Computed values

compound & case & method & remark & forward activation energy [eV] & reverse barrier [eV] & ΔE = E_final − E_initial [eV] \\
\hline
Si dangling bond with mixed back-bonding (two C, one N) near nitrided-SiO2-covered 4H-SiC(11-20) & 0.6 Å into the 4H-SiC from interface 2, total charge 0, reaction: Si-H → bare Si + H on a nearby anion & r²SCAN & one path at one site in one model; the same calculation in HSE06 missed its lab check & 3.23 & 1.39 & 1.83 \\
nitrogen-incorporated SiO2 on Si(001) & Si dangling bond (backed by three Si, a centre of the Pb family) near the interface, 1.0 Å into the Si from interface 1, total charge 0, reaction: Si• + H2 → Si-H + H & HSE & one path at one site in one model; the released atom ends up bonded, not free; this method missed its lab check & 0.30 & 0.28 & 0.02 \\
Si₂O≡Si• centre near the interface of SiO2 on Si0.75Ge0.25(001) pseudomorphically strained to Si & 0.7 Å into the Si0.75Ge0.25 from interface 2, total charge 0, reaction: Si• + H2 → Si-H + H & RPBE & one path at one site in one model; the released atom ends up bonded, not free; the same calculation in HSE06 missed its lab check & 0.36 & 0.41 & -0.05 \\